Computed values

formula	symmetry	case	theory	remark	isotropic ¹¹B hyperfine coupling a [MHz]	axial ¹¹B hyperfine coupling b (A∥ = a + 2b) [MHz]
h-BN	P63/mmc	O on N's site next to Si on B's site, at the measured lattice, charge +1, spin 1/2, about Cs symmetry, nucleus: B with 3 N at 1.44 to 1.46 Å, 3.13 Å from the atom with the most spin	HSE	in a test radical the isotropic part was over 25% off the all-electron value	-0.89	1.05